First-principles data

Calculations on InPd2Y (No. 194) with phonons alone in r2SCAN, at 300 K yield an electron MFP at 300 K (r²SCAN, incl. SOC correction if any) of 7.5 nm and a phonon contribution to the electrical resistivity at 300 K at the r2SCAN level, with any spin-orbit coupling (SOC) correction included of 16.23 μΩ·cm.
With phonons alone in r2SCAN, at 300 K, we obtain for Zr4SiC3 (No. 194) an electron MFP at 300 K (r²SCAN, incl. SOC correction if any) of 6.7 nm and a phonon contribution to the electrical resistivity at 300 K at the r2SCAN level, with any spin-orbit coupling (SOC) correction included of 29.62 μΩ·cm.
Calculations on CaNi2Al (P63/mmc) with phonons alone in r2SCAN, at 300 K yield an electron MFP at 300 K (r²SCAN, incl. SOC correction if any) of 9.1 nm and a phonon-limited electrical resistivity at 300 K of 10.93 μΩ·cm.
With the Boltzmann equation for a metal (on r2SCAN's electron-phonon coupling, with PBEsol's spin-orbit correction), we obtain for Sn2Pb6Ba (No. 123) an electron MFP at 300 K (r²SCAN, incl. SOC correction if any) of 2.6 nm, a phonon contribution to the electrical resistivity at 300 K at the r2SCAN level, with any spin-orbit coupling (SOC) correction included of 107.50 μΩ·cm, a ρ(300 K) for 8 nm × 8 nm wire (r2SCAN, SOC-corrected where applicable) of 102.7 μΩ·cm, a Drude relaxation time at 300 K (r2SCAN, with any spin-orbit correction) of 3.3 fs, a maximum-to-minimum directional resistivity ratio of 1.52 and an electrical resistivity due to phonon scattering at 300 K along the least resistive direction of 82.89 μΩ·cm.
Calculations on HgBe2Zr2 (No. 127) with the Boltzmann equation for a metal (on r2SCAN's electron-phonon coupling, with PBEsol's spin-orbit correction) yield an electron MFP at 300 K (r²SCAN, incl. SOC correction if any) of 8.3 nm, a phonon contribution to the electrical resistivity at 300 K at the r2SCAN level, with any spin-orbit coupling (SOC) correction included of 61.97 μΩ·cm, a ρ(300 K) for 8 nm × 8 nm wire (r2SCAN, SOC-corrected where applicable) of 80.8 μΩ·cm, a Drude relaxation time at 300 K (r2SCAN, with any spin-orbit correction) of 23.5 fs, a maximum-to-minimum directional resistivity ratio of 1.60 and an electrical resistivity due to phonon scattering at 300 K along the least resistive direction of 46.43 μΩ·cm.
With phonons alone in r2SCAN, at 300 K, we obtain for Ti3GeC (No. 63) an electron MFP at 300 K (r²SCAN, incl. SOC correction if any) of 4.5 nm and a phonon contribution to the electrical resistivity at 300 K at the r2SCAN level, with any spin-orbit coupling (SOC) correction included of 29.48 μΩ·cm.
Calculations on Ta4SeS (No. 99) with the Boltzmann equation for a metal (on r2SCAN's electron-phonon coupling, with PBEsol's spin-orbit correction) yield an electron MFP at 300 K (r²SCAN, incl. SOC correction if any) of 3.1 nm, a phonon contribution to the electrical resistivity at 300 K at the r2SCAN level, with any spin-orbit coupling (SOC) correction included of 125.24 μΩ·cm, a ρ(300 K) for 8 nm × 8 nm wire (r2SCAN, SOC-corrected where applicable) of 131.7 μΩ·cm, a Drude relaxation time at 300 K (r2SCAN, with any spin-orbit correction) of 7.1 fs, a maximum-to-minimum directional resistivity ratio of 2.74 and an electrical resistivity due to phonon scattering at 300 K along the least resistive direction of 98.71 μΩ·cm.
Calculations on Tc2TaTi (No. 225) with the Boltzmann equation for a metal (on r2SCAN's electron-phonon coupling, with PBEsol's spin-orbit correction) yield an electron MFP at 300 K (r²SCAN, incl. SOC correction if any) of 9.8 nm, a phonon contribution to the electrical resistivity at 300 K at the r2SCAN level, with any spin-orbit coupling (SOC) correction included of 9.98 μΩ·cm, a ρ(300 K) for 8 nm × 8 nm wire (r2SCAN, SOC-corrected where applicable) of 20.8 μΩ·cm, a Drude relaxation time at 300 K (r2SCAN, with any spin-orbit correction) of 12.6 fs, a resistivity anisotropy ρ_max/ρ_min (r2SCAN, with any spin-orbit correction) of 1.00 and a r2SCAN electron-phonon resistivity at 300 K in the lowest-resistivity direction, including any SOC correction of 9.98 μΩ·cm.
Calculations on La3CoZn (C2/m) with phonons alone in r2SCAN, at 300 K yield an electron MFP at 300 K (r²SCAN, incl. SOC correction if any) of 1.9 nm and a phonon-limited electrical resistivity at 300 K of 177.23 μΩ·cm.
With the Boltzmann equation for a metal (on r2SCAN's electron-phonon coupling, with PBEsol's spin-orbit correction), we obtain for Pt2Te3 (No. 166) an electron MFP at 300 K (r²SCAN, incl. SOC correction if any) of 10.2 nm, a phonon contribution to the electrical resistivity at 300 K at the r2SCAN level, with any spin-orbit coupling (SOC) correction included of 32.98 μΩ·cm, a ρ(300 K) for 8 nm × 8 nm wire (r2SCAN, SOC-corrected where applicable) of 48.4 μΩ·cm, a Drude relaxation time at 300 K (r2SCAN, with any spin-orbit correction) of 17.6 fs, a maximum-to-minimum directional resistivity ratio of 4.23 and an electrical resistivity due to phonon scattering at 300 K along the least resistive direction of 24.58 μΩ·cm.
With phonons alone in r2SCAN, at 300 K, we obtain for BaZn3Al2 (Cmcm) an electron MFP at 300 K (r²SCAN, incl. SOC correction if any) of 7.6 nm and a phonon-limited electrical resistivity at 300 K of 35.64 μΩ·cm.
Calculations on Mo2C (P-31m) with phonons alone in r2SCAN, at 300 K yield an electron MFP at 300 K (r²SCAN, incl. SOC correction if any) of 2.2 nm and a phonon contribution to the electrical resistivity at 300 K at the r2SCAN level, with any spin-orbit coupling (SOC) correction included of 48.68 μΩ·cm.
Calculations on CuZrMg2 (No. 139) with phonons alone in r2SCAN, at 300 K yield an electron MFP at 300 K (r²SCAN, incl. SOC correction if any) of 7.2 nm and a phonon-limited electrical resistivity at 300 K of 36.31 μΩ·cm.
With the Boltzmann equation for a metal (on r2SCAN's electron-phonon coupling, with PBEsol's spin-orbit correction), we obtain for Ti3WC4 (Pm-3m) an electron MFP at 300 K (r²SCAN, incl. SOC correction if any) of 4.9 nm, a phonon contribution to the electrical resistivity at 300 K at the r2SCAN level, with any spin-orbit coupling (SOC) correction included of 25.91 μΩ·cm, a ρ(300 K) for 8 nm × 8 nm wire (r2SCAN, SOC-corrected where applicable) of 33.9 μΩ·cm, a Drude relaxation time at 300 K (r2SCAN, with any spin-orbit correction) of 5.8 fs, a maximum-to-minimum directional resistivity ratio of 1.00 and an electrical resistivity due to phonon scattering at 300 K along the least resistive direction of 25.91 μΩ·cm.
Calculations on Cu4YSi2 (No. 65) with phonons alone in r2SCAN, at 300 K yield an electron MFP at 300 K (r²SCAN, incl. SOC correction if any) of 13.9 nm and a phonon contribution to the electrical resistivity at 300 K at the r2SCAN level, with any spin-orbit coupling (SOC) correction included of 8.73 μΩ·cm.
Calculations on PtIrTe3 (R-3m) with the Boltzmann equation for a metal (on r2SCAN's electron-phonon coupling, with PBEsol's spin-orbit correction) yield an electron MFP at 300 K (r²SCAN, incl. SOC correction if any) of 4.7 nm, a phonon contribution to the electrical resistivity at 300 K at the r2SCAN level, with any spin-orbit coupling (SOC) correction included of 41.85 μΩ·cm, a ρ(300 K) for 8 nm × 8 nm wire (r2SCAN, SOC-corrected where applicable) of 45.3 μΩ·cm, a Drude relaxation time at 300 K (r2SCAN, with any spin-orbit correction) of 7.8 fs, a maximum-to-minimum directional resistivity ratio of 4.14 and an electrical resistivity due to phonon scattering at 300 K along the least resistive direction of 31.28 μΩ·cm.